Calculations on cubic TaRhCoZn in F$\bar{4}$3m, cubic with GGA-PBEsol (remark: without LO-TO splitting) yield a highest Γ-point phonon frequency of 217 cm^-1. Calculations on cubic TaRh in Pm$\bar{3}$m, cubic with PET-OMat-S (machine-learned potential) (remark: without LO-TO splitting) yield a highest Γ-point phonon frequency of 86 cm^-1. Calculations on trigonal MnCo$_{3}$Ga$_{2}$ in P$\bar{3}$m1, trigonal with MACE-MPA-0 (machine-learned potential) (remark: without LO-TO splitting) yield a highest Γ-point phonon frequency of 249 cm^-1. With SevenNet-l3i5 (machine-learned potential), we obtain for orthorhombic W$_{5}$CoRu$_{5}$Pt in Imm2, orthorhombic (remark: without LO-TO splitting) a highest Γ-point phonon frequency of 197 cm^-1. Calculations on tetragonal NaAlTe$_{2}$ in I$\bar{4}$2d, tetragonal with LDA (remark: without LO-TO splitting) yield a highest Γ-point phonon frequency of 344 cm^-1. With GGA-PBEsol, we obtain for Zn2BiI in P4/mmm (remark: without LO-TO splitting) a highest Γ-point phonon frequency of 128 cm^-1. Calculations on orthorhombic Zr$_{2}$C$_{3}$ in Cmcm, orthorhombic with PET-MAD-S 1.6 (machine-learned potential) (remark: without LO-TO splitting) yield a highest Γ-point phonon frequency of 1136 cm^-1. Calculations on cubic Sr$_{2}$UNiO$_{6}$ in Fm$\bar{3}$m, cubic with GGA-PBEsol (remark: without LO-TO splitting) yield a highest Γ-point phonon frequency of 742 cm^-1. With PET-MAD-S 1.6 (machine-learned potential), we obtain for orthorhombic Cu$_{12}$Sn$_{3}$Sb in Fmm2, orthorhombic (remark: without LO-TO splitting) a highest Γ-point phonon frequency of 211 cm^-1. Calculations on cubic Mg$_{3}$HgS$_{4}$ in P$\bar{4}$3m, cubic with optB88-vdW (remark: without LO-TO splitting) yield a highest Γ-point phonon frequency of 344 cm^-1. Calculations on rhombohedral K$_{2}$CdSnI$_{6}$ in R3, rhombohedral with GGA-PBEsol (remark: without LO-TO splitting) yield a highest Γ-point phonon frequency of 117 cm^-1. Calculations on monoclinic PdNi$_{6}$ in C2/m, monoclinic with EAM (force field) (remark: without LO-TO splitting) yield a highest Γ-point phonon frequency of 295 cm^-1. Calculations on tetragonal Sn$_{2}$NbPbO$_{6}$ in P4mm, tetragonal with MACE-MPA-0 (machine-learned potential) (remark: without LO-TO splitting) yield a highest Γ-point phonon frequency of 834 cm^-1. With PET-MAD-S 1.6 (machine-learned potential), we obtain for GaAl3BP5 in R3m (remark: without LO-TO splitting) a highest Γ-point phonon frequency of 701 cm^-1. Calculations on monoclinic In$_{5}$GaN$_{2}$As$_{4}$ in Cm, monoclinic with PET-OMAD-S (machine-learned potential) (remark: without LO-TO splitting) yield a highest Γ-point phonon frequency of 485 cm^-1. With PET-OMat-S (machine-learned potential), we obtain for tetragonal MnCoCd$_{2}$ in P4/mmm, tetragonal (remark: without LO-TO splitting) a highest Γ-point phonon frequency of 215 cm^-1. With PET-OMat-S (machine-learned potential), we obtain for monoclinic FeTi$_{2}$Te$_{4}$ in C2/m, monoclinic (remark: without LO-TO splitting) a highest Γ-point phonon frequency of 248 cm^-1. Calculations on TiMnPtTl in F-43m with PET-OMat-S (machine-learned potential) (remark: without LO-TO splitting) yield a highest Γ-point phonon frequency of 150 cm^-1. Calculations on tetragonal Pt$_{5}$Co$_{2}$Sn in I4/mmm, tetragonal with MACE-MPA-0 (machine-learned potential) (remark: without LO-TO splitting) yield a highest Γ-point phonon frequency of 217 cm^-1. Calculations on cubic Au$_{4}$GeSb$_{3}$ in Pm$\bar{3}$m, cubic with r²SCAN (remark: without LO-TO splitting) yield a highest Γ-point phonon frequency of 144 cm^-1. Calculations on rhombohedral TaMoSi$_{3}$C$_{5}$ in R3m, rhombohedral with SevenNet-l3i5 (machine-learned potential) (remark: without LO-TO splitting) yield a highest Γ-point phonon frequency of 832 cm^-1. With PET-OMat-S (machine-learned potential), we obtain for tetragonal V$_{7}$Mo in I4/mmm, tetragonal (remark: without LO-TO splitting) a highest Γ-point phonon frequency of 274 cm^-1. Calculations on tetragonal Pt$_{4}$Ag$_{3}$Sn in I4/mmm, tetragonal with MACE-MPA-0 (machine-learned potential) (remark: without LO-TO splitting) yield a highest Γ-point phonon frequency of 168 cm^-1. With MACE-MPA-0 (machine-learned potential), we obtain for monoclinic Sn$_{3}$Te$_{4}$ in C2/m, monoclinic (remark: doubtful; without LO-TO splitting) a highest Γ-point phonon frequency of 135 cm^-1.